Simulation summary

strontium manganese fluoride SrMn$_{2}$F$_{6}$ in C2/m, (010) surface, 4.1-Å-thick slab; HSEsol (remark: not the ground state); max. atomic spin moment m$_{s}$ 4.285 μ_B
Cs2RuCl6 in Fm-3m, Rb substituting for Cs, 1 in 8; r2SCAN meta-GGA (remark: doubtful: the cells may be in different spin or electronic states, so their differences needn't come from the stated change); max. atomic spin moment m$_{s}$ 1.464 μ_B
U4SbPN4 in Cmmm; HISS; max. atomic spin moment m$_{s}$ 1.486 μ_B
indium manganese fluoride InMnF$_{3}$ in Ama2, (010) surface, 13.5-Å-thick slab; HSE06 hybrid DFT (remark: not the ground state); max. atomic spin moment m$_{s}$ 4.308 μ_B
sodium lithium antimonide NaLi$_{2}$Sb in Fm-3m, Li$_{\mathrm{Sb}}^{0}$ center, calculated in a cell of 32 atoms; mBJ; max. atomic spin moment m$_{s}$ 0.112 μ_B
MnSe2O5 in C2/c, (001) surface, 7.6 Å film; HSE06 hybrid DFT; max. atomic spin moment m$_{s}$ 4.445 μ_B
yttrium iron fluoride YFeF$_{6}$ in C2/m, 2D sheet, 2-layer stack; HSE06 hybrid DFT; max. atomic spin moment m$_{s}$ 4.226 μ_B
indium manganese titanium sulfide InMnTiS$_{3}$ in Cmcm; HSE06 hybrid DFT (remark: not the ground state; doubtful); max. atomic spin moment m$_{s}$ 4.274 μ_B